Task: estimate the r²SCAN+D3(BJ) result for a sheet of SrMg2I6 (C2/m) (1 layer).
Answer: formation energy from the elements -1.63 eV per atom

Q: What does AM05 give for Fe2Co3PtNi2 (Cmmm) (remark: doubtful: it includes the strain energy of another functional's geometry)?
A: The formation energy from the elements is -0.05 eV per atom.

Task: estimate the MACE-MPA-0 (machine-learned potential) result for V2Fe3Pt3 (C222).
Answer: formation energy from the elements -0.34 eV per atom

Q: What does PET-OMAD-S (machine-learned potential) give for In4GaP3As2 (Imm2)?
A: The formation energy from the elements is -0.22 eV per atom.

Task: estimate the MACE-MPA-0 (machine-learned potential) result for Hf2Zr2SO5 (P1).
Answer: formation energy from the elements -2.79 eV per atom

Q: What does SevenNet-l3i5 (machine-learned potential) give for an isolated sheet of VCl3 (P-31m) (1 layer) (remark: doubtful: it includes the strain energy of another functional's geometry)?
A: The formation energy from the elements is -1.28 eV per atom.

Q: What does PBEsol give for Ti6V6Mn2Cu (Fmmm)?
A: The formation energy from the elements is -0.08 eV per atom.

Q: What does r²SCAN give for GaAl3As2P2 (Pm)?
A: The formation energy from the elements is -0.63 eV per atom.

Q: What does optPBE-vdW give for La8AsP3Se4 (C2) (remark: doubtful: it includes the strain energy of another functional's geometry)?
A: The formation energy from the elements is -1.91 eV per atom.

Task: estimate the HSE06+D3(BJ) result for BiInTeS2 (Pm).
Answer: formation energy from the elements -0.48 eV per atom

Task: estimate the rVV10 result for an isolated sheet of CaBi2S4 (R-3m) (1 layer).
Answer: formation energy from the elements -0.97 eV per atom

Task: estimate the SCAN result for Cs3KNa2P3H3 (R3) (remark: doubtful: it includes the strain energy of another functional's geometry).
Answer: formation energy from the elements -0.43 eV per atom